{"compound": "amorphous InGaZnO4 generated with a cooling rate of 3 K/ps", "system": "O atom (bonded to 2 Ga and 1 Zn at 1.82 to 1.99 Å), defect-free, melt-quenched sample 5", "method": "r2SCAN with semicore states", "remark": "such values missed their lab check; a learned potential made the glass", "quadrupole coupling C_Q of ¹⁷O [MHz]": 4.27}